tetragonal Cd4CsAs3 (space group P4/mmm), Sr(Cs), on 1 of 4 sublattice sites by PET-MAD-S 1.6+D3(BJ) (machine-learned potential) → ΔE_sub -0.31 eV
rhombohedral ZnSiSb2 (space group R3m), Ge(Si), on 1 of 13 sublattice sites by GGA-PBEsol → ΔE_sub -0.24 eV
trigonal Ni3Pd3GeSi2 (space group P3), As(Si) (next to 3 Ni and 6 Pd), on 1 of 6 sublattice sites by GGA-PBE → ΔE_sub 0.84 eV
Ga5AlAs3Sb3 (space group R3), Fe substituting for Ga (site 3 of 3), 1 in 10 by PET-OMat-S (machine-learned potential) → ΔE_sub 1.72 eV
Al2PAs (space group P-4m2), Ge substituting for P, 1 in 8 by SevenNet-0 (machine-learned potential) → ΔE_sub 1.42 eV
tetragonal ordered Si0.5Ge0.25Sn0.25 (space group P-4m2), As(Sn), on 1 of 8 sublattice sites by revTPSS → ΔE_sub 0.31 eV
alpha-CdSO4, Cu(Cd), on 1 of 4 sublattice sites by r²SCAN (remark: doubtful: it includes the strain energy of another functional's geometry) → ΔE_sub 2.59 eV
tetragonal AlCuNi6 (space group P4/mmm), Pd(Cu), on 1 of 4 sublattice sites by GGA-PBEsol → ΔE_sub -0.01 eV
monoclinic ordered Sn0.5GeSi1.5N4 (space group C2), Ga(Si) (site 2 of 2), on 1 of 6 sublattice sites by PBE+D3 (remark: doubtful: it includes the strain energy of another functional's geometry) → ΔE_sub 2.90 eV
Ta4N5 (space group I4/m), O substituting for N (5-fold site), 1 in 20 by MACE-MPA-0 (machine-learned potential) → ΔE_sub -1.60 eV
rhombohedral ordered Mg0.2Cd0.4Zn0.4S (space group R3m), Te(S) (site 2 of 5), on 1 of 20 sublattice sites by r²SCAN → ΔE_sub 1.73 eV
rutile HfO2, N(O), on 1 of 16 sublattice sites by r²SCAN (remark: doubtful: it includes the strain energy of another functional's geometry) → ΔE_sub 5.43 eV
orthorhombic BP (space group Imm2), Sn(P), doped at 1 in 16, biaxially strained by -1.2% in the (110) plane by PET-OMAD-S (machine-learned potential) → ΔE_sub 3.35 eV
rhombohedral Ga2CO (space group R3m), F(O), on 1 of 7 sublattice sites by SevenNet-l3i5 (machine-learned potential) → ΔE_sub 0.43 eV
trigonal Nb2C (space group P-3m1), P(C), on 1 of 9 sublattice sites by MACE-MPA-0 (machine-learned potential) → ΔE_sub 0.88 eV
tetragonal Na3PSe4 (space group P-421c), Sb(P), on 1 of 4 sublattice sites by AM05 (remark: doubtful: it includes the strain energy of another functional's geometry) → ΔE_sub 0.46 eV
orthorhombic AlNaTe2 (space group Amm2), Bi(Te) (4-fold site), on 1 of 18 sublattice sites by r2SCAN+rVV10 (remark: doubtful: it includes the strain energy of another functional's geometry) → ΔE_sub 1.32 eV
tetragonal WSi2 (space group I4/mmm), Cr(W), on 1 of 9 sublattice sites by GGA-PBEsol → ΔE_sub 0.17 eV
hexagonal RuReB4 (space group P-6m2), Cu(Ru), on 1 of 4 sublattice sites by LAK (remark: doubtful: it includes the strain energy of another functional's geometry) → ΔE_sub 2.27 eV
tetragonal GaNi6Si (space group P4/mmm), Pt(Ni) (next to 4 Ga and 8 Ni), on 1 of 24 sublattice sites by MACE-MPA-0 (machine-learned potential) → ΔE_sub -0.30 eV
NiAs-type MgS, Ag(Mg), on 1 of 18 sublattice sites by PET-OMat-S (machine-learned potential) → ΔE_sub 2.82 eV
monoclinic Zn5MgO6 (space group Cm), Cu(Zn) (site 5 of 5), on 1 of 15 sublattice sites by GGA-PBE → ΔE_sub 2.60 eV
tetragonal YGe2NbO8 (space group I-4), Si(Ge) (site 1 of 2), on 1 of 4 sublattice sites by GGA-PBEsol → ΔE_sub -2.91 eV
rhombohedral ordered Ge0.75Si0.25 (space group R3m), P(Si), on 1 of 7 sublattice sites by GGA-PBEsol (remark: doubtful) → ΔE_sub 0.50 eV
cubic PtCsRbI6 (space group F-43m), Ba(Rb), on 1 of 4 sublattice sites by GGA-PBEsol (remark: doubtful) → ΔE_sub -2.18 eV
tetragonal InPS4 (space group I-4), Ge(P), on 1 of 5 sublattice sites by DFT-LDA → ΔE_sub 1.18 eV
monoclinic VTiSi4 (space group C2), Zr(Ti), on 1 of 6 sublattice sites by rev-vdW-DF2 (remark: doubtful: it includes the strain energy of another functional's geometry) → ΔE_sub 0.07 eV
TaNb3P4 (space group C2), O substituting for P (site 3 of 3), 1 in 16 by GGA-PBE (remark: doubtful: it includes the strain energy of another functional's geometry) → ΔE_sub -0.29 eV
hexagonal NbTa2N3 (space group P-62m), Bi(Nb), on 1 of 6 sublattice sites by GGA-PBEsol → ΔE_sub 7.36 eV
orthorhombic ordered In0.5Al0.5P0.5As0.5 (space group Pmm2), Mg(Al), on 1 of 8 sublattice sites by PET-OMat-S (machine-learned potential) → ΔE_sub 0.33 eV
trigonal Rh3Si2 (space group P-3m1), Co(Rh) (12-fold site), on 1 of 18 sublattice sites by GGA-PBEsol → ΔE_sub 0.77 eV
TaSiC2 (space group P3m1), As substituting for C (site 3 of 6), 1 in 18 by GGA-PBE (remark: doubtful: it includes the strain energy of another functional's geometry) → ΔE_sub 1.66 eV